First-principles data

Q: What does r2SCAN give for a Zn atom (bonded to 4 O at 1.91 to 2.06 Å) in amorphous InGaZnO4 (cooled at 270 K/ps) (defect-free, quenched sample 8) (remark: such values missed their lab check; a learned potential made the glass)?
A: The quadrupole coupling C_Q of ⁶⁷Zn is -22.9 MHz and the field-gradient asymmetry η is 0.86.

Task: estimate the PBE0-D3(BJ)//ωB97X-D3(BJ) result for the Cl-loss channel forming WSCl<sub>3</sub>⁻ in DEA to gaseous WSCl<sub>4</sub> (remark: not checked against measurements).
Answer: thermochemical threshold energy at 0 K 0.48 eV

Task: estimate the r2SCAN+rVV10 result for HfCl<sub>4</sub> on p(2×2)-O/Ir(111), 0.25 ML O in fcc hollows (not dissociated, surface concentration 0.98E14 cm-2).
Answer: shortest bond from adsorbate Cl to surface Ir 2.44 Å, shortest bond from adsorbate Hf to surface O 2.12 Å and largest change in Hf-Cl bond length on adsorption 0.240 Å

Task: estimate the B2GP-PLYP-D3(BJ)//ωB97X-D3(BJ) result for the gas-phase dissociative electron attachment e⁻ + ZnCl2(AsH3) → ZnCl(AsH3) + Cl⁻ (remark: not checked against measurements).
Answer: thermochemical threshold energy at 0 K 0.95 eV

Q: What does one-shot HSE06 on r2SCAN+rVV10 orbitals and geometries give for an unsupported (111) nanosheet comprising 5 cationic layers of m-Hf<sub>0.5</sub>Zr<sub>0.5</sub>O<sub>2</sub> (P21/c) (Hf/Zr in alternate layers, double-sided adsorption, 3 NH<sub>3</sub> per side, cell area 49 Å²) (remark: not checked against measurements; sensitive to the arrangement of H; the k-mesh can miss a band edge)?
A: The electron affinity (from the bulk band edge, face with the higher vacuum level) is 0.38 eV and the electron affinity (from the bulk band edge, face with the lower vacuum level) is -0.22 eV.

Task: estimate the r2SCAN + Boltzmann transport with a constant mean free path result for B2 AlNi in Pm-3m (r2SCAN-relaxed structure) (remark: not checked against measurements).
Answer: transverse orbital magnetoresistance Δρ/ρ (averaged over three axes, with field times mean free path at 100 T nm) 0.45 %, transverse orbital magnetoresistance Δρ/ρ (averaged over three axes, with field times mean free path at 1000 T nm) 12 %, longitudinal orbital magnetoresistance Δρ/ρ (averaged over three axes, with field times mean free path at 100 T nm) 0.11 % and longitudinal orbital magnetoresistance Δρ/ρ (averaged over three axes, with field times mean free path at 1000 T nm) 4.8 %

Q: What does PBE0-D3(BJ)//ωB97X-D3(BJ) give for the product complex of the gas-phase ligand exchange NbF5 + AlH(CH3)2 → NbHF4 + Al(CH3)2F (singlet) (remark: not checked against measurements)?
A: The enthalpy at 298 K relative to the separated reactants is -141.9 kJ/mol.

Q: What does scalar-relativistic LDA give for the He + Ne system (two neutral atoms in free space) (lowest-energy state found, with respect to the isolated atoms) (remark: the same calculation in r2SCAN missed its lab check on noble gases' repulsion below 80 eV)?
A: The interaction energy (1.2 Å apart) is 4.062 eV, the interaction energy (1.3 Å apart) is 2.590 eV, the interaction energy (1.4 Å apart) is 1.629 eV, the interaction energy (1.5 Å apart) is 1.009 eV, the interaction energy (1.6 Å apart) is 0.612 eV and the interaction energy (1.8 Å apart) is 0.204 eV.